DFT results

| Compound | System | Functional | Remark | +5/+4 trap level above the valence band edge of amorphous In₂O₃ [eV] |
|---|---|---|---|---|
| near-interfacial V_O defect with one N atom added, a-HfO₂ on a-In₂O₃ | depth in a-HfO₂ = 2.0 Å, relative to interface 1 | TASK | one site in one model; the passivant doesn't stay bonded at the defect; the defect moves or rebonds away from this site; includes a wider rearrangement of the stack; the same calculation in HSE06 missed its lab check | 0.54 |